Computed values

With DFT (r2SCAN), we obtain for Al2CoLi2Si [No. 164] a formation energy of -0.2 eV/atom.
With DFT (r2SCAN), we obtain for LuGa [Cmcm] a formation energy of -0.7 eV/atom.
With DFT (r2SCAN), we obtain for Ir2SnSe3 [No. 4] a formation energy of -0.4 eV/atom.
With DFT (r2SCAN), we obtain for BiRhSc2 [No. 225] a formation energy of -0.6 eV/atom.
With DFT (r2SCAN), we obtain for Cd3MgLiP3 [No. 8] a formation energy of -0.4 eV/atom.
With optB86b-vdW, we obtain for AlInBi2Se5 [No. 160] a formation energy of -0.5 eV/atom.
With DFT (r2SCAN), we obtain for Na2Ba4O3 [C222] a formation energy of -1.8 eV/atom.
Calculations on Li4OBr2 [No. 174] with r²SCAN+rVV10 yield a formation energy of -1.7 eV/atom.